r2SCAN run on trigonal CdNa₂STe [P3m1, no. 156], +3.38% shear strain between [1-100] and [0001] finished: softest optical mode frequency at q = 0 (negative if unstable) = 73.68 cm^-1
LAK run on CuAu-type CGSe finished: theoretical minimum direct band gap = 0.547 eV; vs observed: CuGaSe2 (chalcopyrite, I-42d): band gap = 1.67 eV
PBEsol0 run on tetragonal ordered GaP₀.₈Sb₀.₂ [I4̄, no. 82], on the lattice of In5P4Sb finished: theoretical band-gap energy = 0.80 eV
PBEsol run on rhombohedral Cd₂S₅SeZn₄ [R3m, no. 160] finished: softest optical mode frequency at q = 0 (negative if unstable) = 29.34 cm^-1
r2SCAN run on tetragonal ordered Sn₀.₃₇₅Ge₀.₆₂₅ [P4̄m2, no. 115], +0.75% biaxial strain in the (110) plane finished: relative change in the (110) interplanar spacing = -0.619 %
mBEEF run on rhombohedral SbSeY₂ [R3̄m, no. 166] finished: heat of formation = -1.60 eV per atom
PBEsol run on tetragonal HfSe [I4₁md, no. 109] finished: atomic volume = 18.9 Å^3/atom
r2SCAN run on orthorhombic AlMn₃V₂ [Cmmm, no. 65], -0.8% uniaxial strain along [100] (remark: doubtful) finished: longest Mn–X distance (X = first-shell neighbor) = 3.043 Å, mean lateral strain ε_lat = 0.114 %
PBEsol run on hexagonal ordered CdW₀.₅Mo₀.₅N₂ [P6̄m2, no. 187] finished: density of states within about 0.2 eV of the Fermi energy = 0.127 states/eV per atom
GFN1-xTB (tight binding) run on B4P3Sb [P3m1] (remark: without LO-TO splitting) finished: maximum zone-center phonon frequency (no LO-TO splitting) = 782 cm^-1
SevenNet-l3i5 (machine-learned potential) run on GaAl3SbAs3 [R3m] finished: softest optical mode frequency at q = 0 (negative if unstable) = 46.54 cm^-1
HSE06 run on monoclinic ordered CuGe₂Sb₀.₅As₂.₅ [Cm, no. 8] finished: atomic volume = 23.0 Å^3/atom
PBEsol run on monoclinic AgAlInMg [Cm, no. 8], on the lattice of MgAgInGa finished: density of states within about 0.2 eV of the Fermi energy = 0.270 states/eV per atom, average Fermi velocity = 10.07 10⁵ m/s, Drude plasma energy ħω_p averaged over directions = 6.335 eV, bulk resistivity × MFP, directional mean = 13.67 10⁻¹⁶ Ω m²
PBEsol run on tetragonal scheelite bismuth orthovanadate finished: modulus of rigidity (Hill average) = 49.18 GPa, Hill Young's modulus EH = 131.9 GPa, elastic tensor component C11 = 210.6 GPa, elastic tensor component C12 = 123.0 GPa, elastic tensor component C13 = 100.8 GPa
HSE06 run on tetragonal MgS₃Zn₂ [I4̄m2, no. 119], at 1 GPa finished: theoretical minimum direct band gap = 3.741 eV
PBEsol run on hexagonal BiCuIn [P6₃mc, no. 186], on the lattice of AuInBi (remark: without LO-TO splitting) finished: maximum zone-center phonon frequency (no LO-TO splitting) = 131 cm^-1